First-principles data

## Hf4S2Se3Te3 (P3m1), Ta-for-Hf substitution (site 3 of 4), 1 in 12
PBE results
remark: doubtful
near-Fermi-level density of states (DOS, window half-width ≈ 0.4 eV): 0.206 states/eV per atom

## Co3Ta, slab cut parallel to the (0001) plane, about 10 Å thick, with Al for the outermost Co
r2SCAN results
near-Fermi-level density of states (DOS, window half-width ≈ 0.2 eV): 0.357 states/eV per atom
spin polarization ratio near the Fermi energy: -62.38 %
maximum site-projected spin moment: 0.767 μ_B

## WMoSi4 (P21/m), As substituting for Si (next to 2 Mo, 5 Si and 3 W), 1 in 16
r2SCAN results
near-Fermi-level density of states (DOS, window half-width ≈ 0.4 eV): 0.145 states/eV per atom

## HfSnS3 (010) (Pnma), 7.4 Å film
MACE-MPA-0 (machine-learned potential) results
surface energy: 0.5 J/m^2

## PtTe (R-3m)
r²SCAN+rVV10 results
near-Fermi-level density of states (DOS, window half-width ≈ 0.4 eV): 0.442 states/eV per atom

## CdMgS2, slab cut parallel to the (11-20) plane, about 8 Å thick ({110} on the underlying cubic axes), with Te for the outermost S
HSE06@PBE results
calculated E_gap: 2.1 eV

## Al2PAs (11-20) (R3m), 11.8 Å film
r2SCAN results
calculated minimum direct band gap: 1.792 eV

## PdCuIn4 (I422)
r2SCAN results
calculated E_gap: 0.0 eV